## Hf2SnS5Se (Cm, #8)
r2SCAN+D3(BJ) results
energy of mixing from Hf3S5Se and Sn3S5Se in the Cm structure: 21.10 meV/atom